HSE06 on r²SCAN+rVV10 geometries predicts that W-site-doped 2H-WS2 (P63/mmc) with an atomic ratio Sn/(W + Sn) of 4.17% (7.7×10²⁰ cm⁻³) (bulk layered crystal, periodic array of neutral dopants, at the undoped r2SCAN+rVV10 lattice, no spin-orbit coupling) (remark: not checked against measurements; its carriers are neither clearly free nor bound) has a dopant-induced CB edge shift (host-core reference) of 0.031 eV, an unfolded weight at the conduction band edge E_c of 90 % and a Sn contribution to the conduction band minimum of 2.6 %. r²SCAN gives the F-43m InAs host with tin incorporated at 1.56% of the arsenic lattice positions (2.8×10²⁰ cm⁻³) (periodic array of neutral dopants, at the undoped r2SCAN+rVV10 lattice, no spin-orbit coupling) (remark: not checked against measurements; its carriers are neither clearly free nor bound) a dopant-induced CB edge shift (host-core reference) of 0.048 eV, an unfolded weight at the conduction band edge E_c of 98 % and a Sn contribution to the conduction band minimum of 0.5 %. LAK on r²SCAN geometries predicts that Si (Fd-3m) with Cd on 0.781% of the Si sites (3.9×10²⁰ cm⁻³) (periodic array of neutral dopants, at the undoped r2SCAN lattice, no spin-orbit coupling) (remark: not checked against measurements; its carriers are neither clearly free nor bound) has a dopant-induced CB edge shift (host-core reference) of 0.033 eV, an unfolded weight at the conduction band edge E_c of 98 %, a Cd contribution to the conduction band minimum of 0.6 % and an energy of the minority-spin conduction band edge relative to the majority-spin edge of 0.009 eV. TASK on r²SCAN geometries gives AlN (P63mc) with As on 2.78% of the N sites (1.3×10²¹ cm⁻³) (periodic array of neutral dopants, at the undoped r2SCAN lattice, no spin-orbit coupling) (remark: not checked against measurements) a dopant-induced CB edge shift (host-core reference) of -0.035 eV, an unfolded weight at the conduction band edge E_c of 90 % and an As contribution to the conduction band minimum of 0.7 %.